r²SCAN run on WVTe4, 2D sheet, using the WMoTe4 cell parameters finished: mean nearest-neighbour distance = 2.717 Å, thickness between the outermost atoms = 4.074 Å, average distance from the V site to its 8 nearest neighbors = 2.765 Å
GGA-PBE run on Ca3SiGe5 in R3, (0001) in-plane biaxial strain of -2.4%, no out-of-plane cell relaxation finished: mean nearest-neighbour distance = 2.649 Å, minimum first-shell distance around Ge = 2.446 Å, longest Ge–X distance (X = first-shell neighbor) = 2.523 Å
r2SCAN+D3(BJ) run on β-Hg2MoO4 in P21/c, +2.4% uniaxial strain along [001], other dimensions held finished: mean nearest-neighbour distance = 1.890 Å, minimum first-shell distance around Hg = 2.171 Å, longest Hg–X distance (X = first-shell neighbor) = 2.206 Å
GGA-PBEsol run on ordered In0.4Sc0.2Al0.4N in R3m, using the In2GaAl2N5 cell parameters finished: mean nearest-neighbour distance = 1.954 Å, average distance from the Sc site to its 4 nearest neighbors = 2.033 Å